First-principles data

crystal, space group, system, functional, result
trigonal tantalum disilicide (TaSi₂), P3₂12, -, DFT-PBEsol, average DOS within approximately ±0.4 eV of the Fermi level 0.308 states/eV per atom
rhombohedral CaBaSbBr, R-3m, "neutral vacant Ca site (Va(Ca)), vs. pure elements, 32 atoms/cell", SevenNet-0 (machine-learned potential), E_f 2.37 eV
orthorhombic Hf₂PbSrO₆, Imm2, "neutral vacant O site (Va(O)) (site 1 of 3), vs. pure elements, 30 atoms/cell", DFT (LDA), E_f 6.68 eV
monoclinic Pt₂SnTiSe₈, C2/m, "neutral Sn self-interstitial (Snᵢ), 24 atoms/cell", DFT-HSE06, average DOS within approximately ±0.4 eV of the Fermi level 0.195 states/eV per atom
rhombohedral platinum(IV) selenide (PtSe₂), R-3m, "sheet, number of layers: 3", MS-PBEl, electron affinity 4.32 eV
MgLa3Al2, P-3m1, "(11-20) surface, 8.0 Å film", DFT-r2SCAN, surface energy per unit area 0.92 J/m2
tetragonal GaAu₃Mg₄, P4/mmm, "Zn on the Ga site (Zn(Ga)), 1-in-4 replacement", PET-OMAD-S (machine-learned potential), substitutional energy 0.09 eV
orthorhombic GaPtV, Cmcm, "neutral vacant Pt site (Va(Pt)), 24 atoms/cell", DFT-r2SCAN, average DOS within approximately ±0.4 eV of the Fermi level 0.647 states/eV per atom; total magnetization of the cell 0.000 μ_B; largest atomic spin magnetic moment 2.023 μ_B